First-principles data

Formula	Case	Method	Remark	Energy above the wurtzite phase [meV per formula unit]
rock-salt GaN doped with 16.7 at.% Sc (cation basis)	stress-free, one quasi-random Ga40Sc8N48 cell	DFT (r2SCAN)	the same calculation in r2SCAN+rVV10 missed its lab check	639.8
layered hexagonal ZnO doped with 25 cat% Ca, held flat	stress-free, one quasi-random Zn36Ca12O48 cell	DFT (r2SCAN)	not checked against measurements	80.6
rock-salt Al0.83Sc0.17N doped with 16.7 at.% Y (cation basis)	stress-free, one quasi-random Al32Sc8Y8N48 cell	DFT (LDA)	the same calculation in r2SCAN+rVV10 missed its lab check	111.6
layered hexagonal AlN doped with 4.17 cat% Yb, held flat	stress-free, one quasi-random Al46Yb2N48 cell	HSE06 on r²SCAN+rVV10 geometries	not checked against measurements	213.6
Cr-substituted AlN in the zinc blende structure, with a Cr cation site fraction of 33.3%	stress-free, one quasi-random Al32Cr16N48 cell	HSE06 on r²SCAN+rVV10 geometries	not checked against measurements; a structure has almost no gap, so the k-mesh may be too coarse; an electronic state is unsure	26.1
zinc-substituted zincblende AlN with a cation-site dopant fraction of 6.25% balanced by vacancies at 2.08% of the nitrogen positions	stress-free, one quasi-random Al45Zn3N47 cell	DFT (r2SCAN)	not checked against measurements	28.7
rock-salt AlN co-doped with 8.33 at.% Zn and 8.33 at.% Si (cation basis)	stress-free, one quasi-random Al40Zn4Si4N48 cell	DFT (r2SCAN)	the same calculation in r2SCAN+rVV10 missed its lab check	423.1
Be-substituted ZnO in the zinc blende structure, with a Be cation site fraction of 16.7%	stress-free, one quasi-random Zn40Be8O48 cell	DFT (LDA)	not checked against measurements	8.7